DFT results

We ran SevenNet-0 (machine-learned potential) on Mg8As4BrCl3 (space group R-3m) (remark: doubtful: the cell and its end members may not have kept one structure) and found that its energy of mixing ΔE_mix (reference states: Mg2AsBr and Mg2AsCl, both in space group R-3m) is 1.031 meV/atom.